- GaBi₃Se₆ (P2₁/m): r2SCAN+rVV10 E_f -0.44 eV atom⁻¹
- Ni₃ZnS₄ (Cmc2₁): r2SCAN+rVV10 E_f -0.55 eV atom⁻¹
- Ag₂PdMo (P1̄): DFT (r2SCAN) E_f -0.03 eV atom⁻¹
- Be3(BO3)(CO3)(OH) (P1): hybrid DFT (HSE06) E_f -2.25 eV atom⁻¹
- Ca3RuO5 (P-1): DFT (r2SCAN) E_f -2.53 eV atom⁻¹
- NbSc₂O₅ (P1): DFT (r2SCAN) E_f -3.39 eV atom⁻¹
- Bi₄Sn₃Ba₃ (R3m): DFT (r2SCAN) E_f -0.50 eV atom⁻¹
- HfCuY₂O₆ (Pbcn): DFT (r2SCAN) E_f -3.21 eV atom⁻¹
- ZnLa₂SrO₅ (Pbcm): DFT (r2SCAN) E_f -2.99 eV atom⁻¹
- Ba2Sr2BiSbTe (Pmc21): r2SCAN+rVV10 E_f -1.36 eV atom⁻¹
- Ga₂PtCoO₆ (P1̄): r2SCAN+U E_f -1.52 eV atom⁻¹
- IrFe (P4/nmm): DFT (r2SCAN) E_f -0.06 eV atom⁻¹
- Ruddlesden–Popper Sr3V2O7 (I4/mmm): hybrid DFT (HSE06) E_f -2.90 eV atom⁻¹
- BaNi2Al (Cmme): DFT (r2SCAN) E_f -0.34 eV atom⁻¹
- In2MoO6 (P2/c): r2SCAN+rVV10 E_f -2.00 eV atom⁻¹
- CoNb₂P (P2₁/m): DFT (r2SCAN) E_f -0.70 eV atom⁻¹